First-principles data

hybrid DFT (HSE06) run on C [Fd-3m], Hf on C's site, charge +1, spin 1/2, about Cs symmetry, nucleus: C with 4 C at 1.49 to 1.58 Å and 1 Hf at 2.54 Å, 1.49 Å from the atom with the most spin, mean of 2 alike finished: isotropic ¹³C hyperfine coupling constant = -6.99 MHz, anisotropic ¹³C HFC A_aniso (A∥ = A_iso + 2A_aniso) = 3.00 MHz, net spin within the atom's Voronoi cell = 0.015 electrons, s-projected spin magnetization within the atom's PAW sphere = -0.001 electrons, integrated p spin density inside the atomic PAW sphere = 0.006 electrons
r2SCAN on HSE06 geometries run on 4H-SiC [P63mc, hexagonal], iridium replacing silicon (IrSi), 4H polytype, charge -1, spin 1, on the hexagonal site of Si, about Cs symmetry, nucleus: C with 4 Si at 1.87 to 1.89 Å, 4.77 Å from the atom with the most spin, mean of 2 alike (remark: the ground state is unsure; in a test radical the isotropic part was over 25% off the all-electron value) finished: isotropic ¹³C hyperfine coupling constant = 12.6 MHz, anisotropic ¹³C HFC A_aniso (A∥ = A_iso + 2A_aniso) = 0.90 MHz